Calculated properties

diamond cubic Si, O–Au defect pair (O_i–Au_Si), net magnetization 0 μB (q = +1), 1 μB (q = 0) by HISS (remark: such values missed their lab check) → vertical emission energy if radiative (electron capture at charge +1) 0.94 eV, vertical photoionization energy (electron release from charge 0) 1.18 eV, vertical emission energy if radiative (hole capture at charge 0) 0.25 eV, vertical photoionization energy (hole release from charge +1) 0.48 eV
GaN(10-10) with 1 ML NH2 atop surface Ga and 1 ML H atop surface N (one per site), band of the antisymmetric C-H stretch of CH3 bonded to Si (6 modes per cell) at the reacting site after the step N-H* + SiMe3(NMe2) → N-SiMe3* + HNMe2, 1.0 nm² per periodic cell by PBEsol (remark: not checked against measurements; another conformer than in r2SCAN+rVV10; the product may have lower forms) → infrared intensity (per cell, field normal to the surface) 15 km/mol
As at the Σ3 (110) twist grain boundary in bcc Mo, one solute atom per 0.84 nm² by PBEsol (remark: only its sign in r2SCAN was checked against measurements) → Rice-Wang change in the work of separation per solute atom (negative if embrittling) (solute at its most stable site on either fracture surface) -2.07 eV
α-cristobalite SiO2(101) with 4.9 single silanols per nm², band of the skeletal bend at Mo bonded to three N and O (mixed with the skeletal bend at N bonded to two C and Mo; 2 modes per cell) at the reacting site before the step O-Mo(NMe2)3* → O-MoH(NMe2)2* + MeN=CH2 (earlier: Mo(NMe2)4 binds at O-H and loses NMe2 as HNMe2), 1.6 nm² cell by rev-vdW-DF2 (remark: not checked against measurements; less sure, as it couples to atoms that were held) → infrared intensity (per cell, field normal to the surface) 4.8 km/mol
Nb on Mo's site beside Cl on S's site in free-standing monolayer 2H-MoS2 by dielectric-dependent range-separated hybrid r²SCAN (remark: such values missed their lab check) → transition level above valence band (0/-1) 2.59 eV, transition level below conduction band (0/-1) 0.17 eV, transition level relative to the vacuum level (0/-1) -4.07 eV
first intermediate in the aqueous cleavage of the Si-O bond of Si(OSiH3)(OH)2-OH (a cluster model of SiO2) by HF with HCl, 3 further explicit waters, etchant at 1 mol/L, its parts already together, associative path; at this point: adduct by B3LYP-D4/C-PCM → Si-O distance (bond to the leaving group) 1.658 Å, Si-F distance (new bond) 1.705 Å, angle between the new bond and the bond to the leaving group 93 degrees
gaseous WO(OMe), name: methoxooxotungsten by G0W0@ωB97X-D3(BJ)//ωB97X-D3(BJ) (remark: not checked against measurements) → binding energy of occupied level 7 (counted from the highest, with levels of like energy grouped) 12.5 eV, binding energy of occupied level 8 (counted from the highest, with levels of like energy grouped) 12.8 eV, binding energy of occupied level 9 (counted from the highest, with levels of like energy grouped) 16.1 eV, binding energy of occupied level 10 (counted from the highest, with levels of like energy grouped) 16.6 eV, binding energy of occupied level 11 (counted from the highest, with levels of like energy grouped) 22.7 eV, binding energy of occupied level 12 (counted from the highest, with levels of like energy grouped) 27.6 eV
zirconium interstitial in amorphous Cu50Zr50, largest interstitial voids as initial sites, relaxed, arithmetic mean over sites by RPBE on r²SCAN geometries (remark: not checked against measurements; a learned potential made the glass) → solution energy (against bulk Zr) 0.65 eV, solution energy at the easiest hop's saddle (against bulk Zr) 1.79 eV
bare Ti(0001) surface, O atom (in C5HF4O2; bonded to C, and to 3 Ti of the surface; one of 2 alike) of reacted hexafluoroacetylacetone (enol) (split into C5HF4O2 (on Ti), 2 × F (on Ti) and H (on Ti)), at a coverage of 0.84/nm² by RPBE ΔSCF on r²SCAN+rVV10 geometries (remark: its lab check passed, but had no case like this; other products may be lower) → core-level O 1s binding energy (from the Fermi level, calibrated to one measured line) 532.61 eV
A-La2O3, Ge substituting for La (Ge_La), net magnetization 0 μB (q = -1), 1 μB (q = -2) by HISS (remark: one charge is never the lowest (negative U); one vibration describes it poorly; the host also self-traps holes; from an extrapolated curve; such barriers missed their lab check, and real ones can be far lower) → Marcus capture barrier (hole capture at charge -2) 1.30 eV
amorphous InGaZnO_x (In/Ga/Zn molar ratio 1/3/2), H atom (neighbours Ga at 1.67 Å (which has 3 O), Zn at 1.75 Å (3 O); nearest O at 2.79 and 2.94 Å) at an O vacancy holding one H (charge 0; as H on metal; the missing O was bonded to 2 Ga and 1 Zn; nearest metals Ga at 2.0 Å, Zn at 2.0 Å, Ga at 2.1 Å, Ga at 3.4 Å and Zn at 3.9 Å) by LAK on r²SCAN geometries (remark: a learned potential made the glass; this form is never the stable one in HSE06) → net s spin on the atom (in its PAW sphere) 0.014 electrons
MgZnO2 (Pmc21) with Al on 3.12% of the Mg sites (6.6×10²⁰ cm⁻³), ordered alloy, periodic array of neutral dopants, at the undoped r2SCAN lattice, no spin-orbit coupling by LAK on r²SCAN geometries (remark: not checked against measurements) → Fermi level above the conduction band edge (undoped host with as many electrons in jellium) 0.741 eV
Ge(111), with one H on each top Ge atom, etch step (*Ge)GeH(OH)2 + H2O(g) → *GeH + GeH(OH)3(g) (H2O breaking the last Ge-Ge back bond), 1.25 nm² cell by r²SCAN+rVV10 → length of the new Ge-H bond in the product 1.54 Å
zinc blende SiC, vacancy–P defect pair (Va_C–P_Si), 3C polytype, charge +2, spin 1/2, about C3v symmetry, nucleus: Si with 4 C at 1.87 to 1.91 Å, 3.03 Å from the atom with the most spin, mean of 3 alike by PBEsol on HSE06 geometries (remark: the isotropic part lacks core polarization) → isotropic ²⁹Si hyperfine coupling a -19.4 MHz, axial ²⁹Si hyperfine coupling b (A∥ = a + 2b) -3.15 MHz
an extra V atom in amorphous Ta36Si14N50, relaxed from the largest voids, mean over sites by r²SCAN (remark: not checked against measurements; a learned potential made the glass; the glass settled further at some sites; an estimate, as the glass settled further at some sites) → solution energy (against bulk V) -0.51 eV
non-crystalline Ga-Zn oxide of metal composition Ga:Zn = 1:2, Zn atom (with a share of the trapped electrons; neighbours O at 1.96, 2.03 and 2.06 Å; nearest metal Zn at 2.40 Å; 1.92 Å from the defect) at an O vacancy holding one H (charge -1; as H on metal; the missing O was bonded to 1 Ga and 3 Zn; nearest metals Zn at 1.8 Å, Zn at 1.9 Å, Zn at 1.9 Å, Ga at 2.3 Å and Zn at 3.2 Å) by r²SCAN ΔSCF (remark: not checked against measurements; a learned potential made the glass; metals trap two of the electrons, and in HSE06 such forms are almost never as stable as charge +1; without the cell's charged background, about 0.2 eV higher per unit of positive charge) → core-level Zn 2p binding-energy shift (relative to its element's mean in the defect-free film) -0.20 eV
H/Ge(001)-(2×1), H-covered everywhere but the reaction site, reaction SiHCl3(g) → SiCl3* + H* (dissociative adsorption; SiCl3 goes to the Sn atom and H to the Ge atom) at the two atoms of one dimer (bare Ge and bare Sn), in-plane supercell area 2.56 nm² by RPBE//r²SCAN+rVV10 (remark: r2SCAN+rVV10 missed its lab check on barriers) → activation barrier (from the adsorbed state) 0.79 eV, transition-state energy (relative to the separated reactants) 1.05 eV, reverse barrier 1.58 eV, overall barrier (largest rise from any state to a later one) 1.05 eV
bare monoclinic ZrO2(-111), reaction Zr(OiPr)4* + 4 H* (on O) → Zr vacancy holding 4 H + Zr(OiPr)4(g) at a top Zr atom (originally bonded to 6 O), 1.33 nm² cell by RPBE//r²SCAN+rVV10 (remark: not checked against measurements; a state may be metastable; the last uptake includes an O atom's return to its site) → desorption energy of the etch product 0.13 eV
clean (001) surface of monoclinic ZrO2, ordered monolayer of the alcohol C4H10O (R-OH → RO* + H*, R = butyl, H* on a surface anion), Γ = 2.48 molecules nm⁻², 2/cell by optB88-vdW on rev-vdW-DF2 geometries (remark: this kind of calculation missed its lab check; such changes were mostly too negative; the surface may rebuild to a lower form) → change in work function on coating (the step in the vacuum level, with no band bending) -1.00 eV
zinc blende InP (F-43m, cubic), vacancy–C defect pair (Va_P–C_P), defect charge 0, C1 point symmetry by PBEsol at r²SCAN's lattice → mean distance from C to 3 In neighbours (for the defect's C, 64-site cell, one k-point) 2.211 Å
β-ZrF4 (100) surface, reaction Zr* + 4 F* + 2 H2O(g) → Zr vacancy + ZrF2(OH)2(g) + 2 HF(g) at a top Zr atom (originally bonded to 6 F), 1.54 nm² slab cell by RPBE//r²SCAN+rVV10 (remark: r2SCAN+rVV10 missed its lab check on which materials etch) → overall reaction energy per atom removed 1.81 eV
the aqueous cleavage of the Si-N bond of Si(NHSiH3)2F-NHSiH3 (a cluster model of silicon nitride) by acid hydrolysis with H3O⁺, 3 further explicit waters, etchant at 1 mol/L, associative path by ωB97M-V/SMD//B3LYP-D4 (remark: this method missed its lab check) → Gibbs energy of the third intermediate relative to the separated reactants (adduct, 25 °C) 32.1 kJ/mol, Gibbs energy of the fourth intermediate relative to the separated reactants (adduct, 25 °C) 6.8 kJ/mol
p(2×2) asymmetric-dimer phase of clean Si0.5Ge0.5(100), Si atom (in SiH3; bonded to 3 H, and to Ge of the surface) of reacted trisilylamine (split into SiH3 (on Ge) and H6NSi2 (on Si)), at a coverage of 0.82/nm² by r²SCAN ΔSCF on r²SCAN+rVV10 geometries (remark: not checked against measurements; one random arrangement of the alloy; other products may be lower) → core-level Si 2p3/2 binding-energy shift (relative to Si bonded to 3 H and N in gaseous SiH3(NSi2H6)) -2.05 eV, initial-state part of the Si 2p3/2 shift (relative to Si bonded to 3 H and N in gaseous SiH3(NSi2H6)) 0.20 eV, final-state (screening) part of the Si 2p3/2 shift (relative to Si bonded to 3 H and N in gaseous SiH3(NSi2H6)) -2.25 eV
zinc blende AlP, H at an interstitial site (H_i), charge -1, defect conc. 1E20 cm-3, w/o free-carrier scattering by HSE06 (partly with r²SCAN force constants) + T-matrix and Boltzmann transport (remark: the same calculation in r2SCAN missed its lab check on dopants that give free carriers; the defect's scattering is probably a little low; rough, as an atom is too loosely held to be harmonic) → mean phonon-defect scattering rate from the force-constant change alone (1 THz) 0.74 ns⁻¹, mean phonon-defect scattering rate from the force-constant change alone (1.5 THz) 160 ns⁻¹, mean phonon-defect scattering rate from the force-constant change alone (2 THz) 250 ns⁻¹, mean phonon-defect scattering rate from the force-constant change alone (3 THz) 45 ns⁻¹, mean phonon-defect scattering rate from the force-constant change alone (4 THz) 84 ns⁻¹, mean phonon-defect scattering rate from the force-constant change alone (6 THz) 42 ns⁻¹